Simulation summary

[HSE06] alpha-quartz SiO2 (P3221), vacancy of Si next to interstitial H, charge +1, spin 1, about C1 symmetry, nucleus: O with 2 Si at 1.69 to 1.70 Å, part of the defect, 2.87 Å from the atom with the most spin: ¹⁷O principal hyperfine coupling constant (smallest in magnitude) = 0.79 MHz, intermediate-magnitude principal value of the ¹⁷O hyperfine tensor = 1.28 MHz, ¹⁷O A-tensor eigenvalue of largest magnitude = 1.74 MHz, A_iso^core(¹⁷O) = 0.01 MHz
[HSE06] monoclinic HfO₂, complex formed by a hydrogen interstitial and an aluminum-on-hafnium substitution, charge +1, spin 1/2, about C1 symmetry, nucleus: O with 1 Al at 1.99 Å and 3 Hf at 2.21 to 2.61 Å, 2.47 Å from the atom with the most spin (remark: a lower, rearranged state exists): ¹⁷O principal hyperfine coupling constant (smallest in magnitude) = -2.15 MHz, intermediate-magnitude principal value of the ¹⁷O hyperfine tensor = -2.19 MHz, ¹⁷O A-tensor eigenvalue of largest magnitude = -59.8 MHz, A_iso^core(¹⁷O) = 16.2 MHz
[HSE06] α-Al₂O₃ (R3̄c), carbon-on-oxygen substitution, charge 0, spin 1, about C2 symmetry, nucleus: O with 4 Al at 1.86 to 1.95 Å, 2.91 Å from the atom with the most spin, mean of 2 alike: ¹⁷O principal hyperfine coupling constant (smallest in magnitude) = -1.59 MHz, intermediate-magnitude principal value of the ¹⁷O hyperfine tensor = -1.64 MHz, ¹⁷O A-tensor eigenvalue of largest magnitude = -5.55 MHz, A_iso^core(¹⁷O) = 0.78 MHz
[HSE06] monoclinic HfO₄Zr (Pc), antimony-on-hafnium substitution, polar orthorhombic phase, Hf and Zr in alternate (001) planes, charge -2, spin 1/2, about C1 symmetry, nucleus: O with 2 Zr at 2.11 to 2.16 Å, 1 Hf at 2.19 Å and 1 Sb at 2.36 Å, 5.43 Å from the atom with the most spin (remark: this charge is never the stable one; a lower, rearranged state exists): ¹⁷O principal hyperfine coupling constant (smallest in magnitude) = -9.42 MHz, intermediate-magnitude principal value of the ¹⁷O hyperfine tensor = -9.55 MHz, ¹⁷O A-tensor eigenvalue of largest magnitude = -11.3 MHz, A_iso^core(¹⁷O) = 0.26 MHz
[HSE06] monoclinic GaInO₄Zn (P2/m), complex formed by a gallium-site vacancy and a hafnium-on-indium substitution, Ga and Zn ordered in rows, charge -1, spin 1/2, on the In site with 6 O at a mean 2.19 Å, about C1 symmetry, nucleus: O with 2 Zn at 1.96 Å and 1 Ga at 2.17 Å, with the most spin: ¹⁷O principal hyperfine coupling constant (smallest in magnitude) = 77.9 MHz, intermediate-magnitude principal value of the ¹⁷O hyperfine tensor = 78.2 MHz, ¹⁷O A-tensor eigenvalue of largest magnitude = -309 MHz, A_iso^core(¹⁷O) = 111 MHz
[HSE06] rutile O₂Ti (P4₂/mnm), aluminum-on-titanium substitution, charge 0, spin 1/2, about C1 symmetry, nucleus: O with 1 Al at 1.95 Å and 2 Ti at 2.16 to 2.17 Å, with the most spin: ¹⁷O principal hyperfine coupling constant (smallest in magnitude) = 77.5 MHz, intermediate-magnitude principal value of the ¹⁷O hyperfine tensor = 78.7 MHz, ¹⁷O A-tensor eigenvalue of largest magnitude = -314 MHz, A_iso^core(¹⁷O) = 112 MHz
[HSE06] beta-Ga₂O₃ (C2/m), complex formed by a fluorine-on-oxygen substitution and a carbon-on-oxygen substitution, charge 0, spin 1/2, on the O site with 3 Ga at a mean 1.91 Å and the O site with 3 Ga at a mean 1.87 Å, about C1 symmetry, nucleus: O with 3 Ga at 1.80 to 1.98 Å, 2.89 Å from the atom with the most spin (remark: this charge is never the stable one): ¹⁷O principal hyperfine coupling constant (smallest in magnitude) = -14.8 MHz, intermediate-magnitude principal value of the ¹⁷O hyperfine tensor = -14.8 MHz, ¹⁷O A-tensor eigenvalue of largest magnitude = -30.6 MHz, A_iso^core(¹⁷O) = 4.02 MHz
[HSE06] bixbyite In₂O₃, ruthenium-on-indium substitution, charge +2, spin 3/2, on the In site with 6 O at a mean 2.18 Å, about S6 symmetry, nucleus: O with 4 In at 2.11 to 2.25 Å, 4.01 Å from the atom with the most spin, mean of 6 alike: ¹⁷O principal hyperfine coupling constant (smallest in magnitude) = -0.19 MHz, intermediate-magnitude principal value of the ¹⁷O hyperfine tensor = -0.30 MHz, ¹⁷O A-tensor eigenvalue of largest magnitude = -1.24 MHz, A_iso^core(¹⁷O) = 0.18 MHz